First-principles data

Crystal & Method & Effective work function (EWF) [eV] \\
\hline
TiN gate on 2.4-nm-thick HfO2 and 0.7-nm-thick SiO2 with 3 oxygen-plane and 4 contact-plane vacancies, a capping plane containing 1 Al and 2 Zr, and a second plane containing 2 O & PBEsol interface line-up with HSE06 oxide band edges & 4.05 \\